Calculated properties

Q: What does PBEsol give for Cu₃Al₂InO₆ (C2/m, No. 12)?
A: The D_calc is 5.701 g/cm^3, the mean nearest-neighbor separation is 1.881 Å, the lattice parameter a is 5.193 Å, the lattice parameter b is 9.004 Å, the cell length c is 5.935 Å and the β (conventional cell) is 107.0 °.

Task: estimate the PBE result for Mg4CuAu3Sn4 (P-43m).
Answer: D_calc 7.604 g/cm^3, mean nearest-neighbor separation 2.734 Å, lattice parameter a 6.446 Å, avg. distance from Cu to its 8 NNs 2.734 Å and avg. distance from Au to its 8 NNs 2.812 Å

Q: What does PBE give for Cu₂IrOsO₆ (R-3, No. 148)?
A: The D_calc is 9.409 g/cm^3, the mean nearest-neighbor separation is 1.934 Å, the lattice parameter a is 5.192 Å, the cell length c is 13.73 Å, the avg. distance from Os to its 6 NNs is 1.974 Å and the avg. distance from Ir to its 6 NNs is 2.036 Å.

Q: What does PBEsol give for In₃Ga₃SbP₅ (P31m, No. 157)?
A: The D_calc is 4.801 g/cm^3, the mean nearest-neighbor separation is 2.432 Å, the lattice parameter a is 7.034 Å, the cell length c is 6.702 Å, the avg. distance from Sb to its 4 NNs is 2.693 Å and the avg. distance from P to its 4 NNs is 2.461 Å.